DFT-r2SCAN gives Li3Fe3Sb2O12 (P1) a magnetic moment per atom of 0.00 μB per atom.
DFT-HSE06 predicts that BaAg2SiS4 (I-42m) has a magnetic moment per atom of 0.00 μB per atom.
DFT-PBE gives V2Ni4Pt3Sn (C2/m) a magnetic moment per atom of 0.00 μB per atom.
r2SCAN+U predicts that KCo2F6 (P21/m) has a magnetic moment per atom of 0.11 μB per atom.
r2SCAN+rVV10 predicts that OsSBr9 (P1) has a magnetic moment per atom of 0.00 μB per atom.
r2SCAN+rVV10 gives lead(II) phosphate (Cm) a magnetic moment per atom of 0.00 μB per atom.
HSE06+D3 gives LaZrO2N (P212121) a magnetic moment per atom of 0.00 μB per atom.
DFT-r2SCAN predicts that Cr2GaN (P63/mmc) has a magnetic moment per atom of 0.00 μB per atom.
r2SCAN+U gives KNaFeO3 (Cmcm) a magnetic moment per atom of 0.00 μB per atom.
DFT-r2SCAN gives Cr2AsO6 (C2/m) a magnetic moment per atom of 0.00 μB per atom.
DFT-r2SCAN gives Rb2Te5 (C2/m) a magnetic moment per atom of 0.00 μB per atom.
DFT-r2SCAN gives BaVO3 (P63/mmc) a magnetic moment per atom of 0.00 μB per atom.
r2SCAN+rVV10 predicts that Cs2SrSn4Se10 (P1) has a magnetic moment per atom of 0.00 μB per atom.
DFT-r2SCAN predicts that Ag2NiO2 (C2/m) (remark: the magnetic order is undecided) has a magnetic moment per atom of 0.00 μB per atom.
DFT-r2SCAN predicts that Li3MoO3F3 (R3) has a magnetic moment per atom of 0.00 μB per atom.
r2SCAN+rVV10 predicts that AgTaCl6 (R3) has a magnetic moment per atom of 0.00 μB per atom.